crystal & symmetry & case & method & remark & result & experiment \\
\hline
Zr$_2$PdAl (110) surface & P4/mmm & 8.5 Å thin film & DFT-HSE06 & - & theoretical band gap E$_g$ 0.00 eV & - \\
Fr$_2$KAgF$_6$ & Fm$\bar{3}$m & neutral interstitial O, supercell size: 30 atoms & DFT-r2SCAN & - & greatest distance moved by any host atom 0.849 Å & - \\
BaAgO$_2$ & P4/mmm & neutral Ag vacancy, supercell size: 32 atoms & DFT-r2SCAN & - & average outward displacement of the defect's nearest neighbors 0.153 Å; greatest distance moved by any host atom 0.153 Å & - \\
KAuCl4(0 0 1) slab & P21/c & 6.0 Å thick film & PET-OMat-S (machine-learned potential) & - & surface energy σ 0.05 J/m2 & - \\
Hf$_6$TiN$_7$ & I4/mmm & Zr atom occupying a Hf lattice site (site 1 of 3), Zr doping level: 8.33% & DFT-PBEsol & - & mean density of states in a window of roughly ±0.4 eV centred on E$_F$ 0.328 states/eV per atom & - \\
La$_3$SiN$_3$O$_2$ & Fmm2 & Se atom occupying an O lattice site (14-fold site), 1 out of 8 & PBEsol+D3 & - & theoretical largest E$_g$ near the Fermi energy 1.669 eV; theoretical energy gap between occupied and unoccupied states 1.669 eV & - \\
Ni$_2$AgIn$_2$ & P$\bar{3}$m1 & - & DFT-r2SCAN & - & a 4.326 Å; lattice constant c 10.50 Å; ρ$_{calc}$ 8.878 g/cm^3; mean NN distance 2.576 Å; minimum nearest-neighbour distance 2.532 Å & - \\
LiNbO3-type MgTiO$_3$ & R3c & - & r2SCAN+rVV10 & - & heat of formation -3.28 eV per atom & MgTiO3 (geikielite, rhombohedral, R-3): formation enthalpy = -1573 kJ/mol (298 K) \\
La$_5$SnGe$_2$ & Fmmm & neutral La vacancy (14-fold site), supercell size: 32 atoms & DFT-r2SCAN & - & average outward displacement of the defect's nearest neighbors -0.031 Å; greatest distance moved by any host atom 0.240 Å & - \\
LaYPd4Al2 & P-6m2 & neutral Pd vacancy (10-fold site), 32-atom cell & DFT-r2SCAN & - & average outward displacement of the defect's nearest neighbors -0.014 Å; greatest distance moved by any host atom 0.114 Å & - \\
Fr$_2$ScAgCl$_6$ & Fm$\bar{3}$m & - & PET-MAD-S 1.6 (machine-learned potential) & - & G$_{VRH}$ 15.17 GPa; E$_{Hill}$ 38.44 GPa; elastic stiffness coefficient c$_{11}$ 50.83 GPa; elastic stiffness coefficient c$_{12}$ 15.88 GPa; elastic stiffness coefficient c$_{44}$ 13.80 GPa; polycrystalline Poisson's ratio ν (Hill average) 0.267 & - \\
Ni$_3$AuInBi & P3m1 & Hg atom occupying an In lattice site, 1 out of 6 & DFT-PBEsol & - & mean density of states in a window of roughly ±0.4 eV centred on E$_F$ 0.592 states/eV per atom & - \\
TaRh (101) surface & P4/mmm & 9.1 Å thin film & HISS+SOC & doubtful: it includes the strain energy of another functional's geometry & surface energy σ 2.68 J/m2 & - \\
Hf$_3$TaSe$_8$ & P2/m & atomically thin sheet, layer number N = 1 & r2SCAN+SOC & - & WF 5.04 eV & - \\
FeSi-type TcSi & - & Pb atom occupying a Si lattice site, 1 out of 16 & DFT-r2SCAN & - & mean density of states in a window of roughly ±0.4 eV centred on E$_F$ 0.672 states/eV per atom & - \\
MoRh$_5$Ga$_4$ (110) surface & P4/mmm & 8.1 Å thin film & DFT-PBEsol & - & WF 4.76 eV & - \\